crystal	space group	method	formation enthalpy [eV atom⁻¹]
Ti4N3	R-3m	r²SCAN	-1.7
Heusler ScAu2Al	-	r²SCAN	-0.7
PdSe2O5	C2/c	r2SCAN+rVV10	-0.7
BaMg5Zn2	Immm	r²SCAN	-0.1
SrAs2P	C2/m	r²SCAN	-0.7
CaPtGa4	Cmcm	r²SCAN	-0.6
Sr3Cu2Sc2O5S2	I4/mmm	r²SCAN	-2.7
Mn3FeSi4	R3	r²SCAN	-0.3